- amorphous In-Ga-Zn-O (In:Ga:Zn = 5:1:6), O atom (neighbours Ga at 1.85 Å (which has 4 O), Zn at 2.10 Å (4 O), Zn at 2.11 Å (4 O), In at 2.48 Å (6 O); 1.64 Å from the defect) at an O vacancy (charge +2; the missing O was bonded to 1 In, 1 Ga and 2 Zn; nearest metals Zn at 1.9 Å, Zn at 2.2 Å, Ga at 2.4 Å, In at 2.6 Å and Zn at 3.1 Å): r2SCAN (remark: not checked against measurements; a learned potential made the glass; without the cell's charged background, about 0.2 eV higher per unit of positive charge; with the core hole its sign may differ) ΔEB(O 1s, initial state) with respect to the pristine-film O average 0.65 eV, O 1s binding energy shift without final-state effects, relative to the same atom in the absence of the defect 0.35 eV